According to revPBE, orthorhombic perovskite barium titanate (remark: doubtful: it includes the strain energy of another functional's geometry) has a ΔE (vs. Pm$\bar{3}$m phase) of -20.31 meV per atom. According to MACE-MPA-0 (machine-learned potential), CsPbBr3 in I4/mcm has a ΔE (vs. Pm$\bar{3}$m phase) of -13.17 meV per atom.